Calculated properties

HISS gives orthorhombic C₂GeSn [Cmmm] (remark: doubtful: it includes the strain energy of another functional's geometry) an energy of mixing from GeC and SnC in the P42/mnm structure of 42.24 meV/atom.